Simulation summary

Within PBEsol, Sb diffusion along the (10$\bar{1}$1)[1$\bar{2}$10] symmetric tilt grain boundary in hcp Ru (remark: the same calculation in r2SCAN missed its lab check) is found to have an E$_{seg}$ relative to the most stable bulk Ru site (negative = bound) of -0.33 eV.